Formula & Symmetry & Theory & Electron complexity factor (HSE06) & HSE06 conduction-band effective mass in the light-mass direction [mₑ] & Maximum eigenvalue of the electron effective mass tensor at the HSE06 level [mₑ] & HSE06 minimum direct CB1–CB2 splitting near the CBM [eV] & Assured electron complexity factor (HSE06) & Assured electron DOS mass m$_{de}$ calculated with the HSE06 hybrid functional [mₑ] \\
\hline
ScInN2 & Pna21 & hybrid DFT (HSE06) & 1 & 0.44 & 0.49 & 1.49 & 1 & 0.46 \\